First-principles data

revPBE0 predicts that Ag substituting for Zn in ZnBF5 (C2/c) (1 in 4) has a computed widest gap near the Fermi level of 4.279 eV, a computed gap between filled and empty levels of 3.943 eV, a net spin moment of the cell of 1 μB and a largest spin moment on one atom of 0.656 μB.
HSE12s gives Al₇P₃As₄ (#160) a computed widest gap near the Fermi level of 2.010 eV and a computed gap between filled and empty levels of 2.010 eV.
DFT (PBEsol) gives a Cuᵢ× center in ordered CdS₀.₂Se₀.₈ (#82) (30-atom host supercell) a computed widest gap near the Fermi level of 0.342 eV and a computed gap between filled and empty levels of 0.000 eV.
AM05 predicts that Ba2MgGe2O7 (P-421m) has a computed widest gap near the Fermi level of 3.900 eV and a computed gap between filled and empty levels of 3.900 eV.
DFT (PBEsol) gives an O_S center (5-fold site) in Na₂GeS₃ (#14) (sublattice concentration 1/12) a computed widest gap near the Fermi level of 2.432 eV and a computed gap between filled and empty levels of 2.432 eV.
HSE06 hybrid DFT gives In2Ga3Al2Sb7 (Imm2) a computed widest gap near the Fermi level of 0.801 eV and a computed gap between filled and empty levels of 0.801 eV.
r2SCAN meta-GGA gives a V_Cd× center (next to 4 Se) in MgCd₅S₂Se₄ (#146) (24-atom host supercell) a computed widest gap near the Fermi level of 1.323 eV and a computed gap between filled and empty levels of 0.000 eV.
DFT (PBEsol) predicts that In₂GaP₃ (#4) has a computed widest gap near the Fermi level of 0.878 eV and a computed gap between filled and empty levels of 0.878 eV.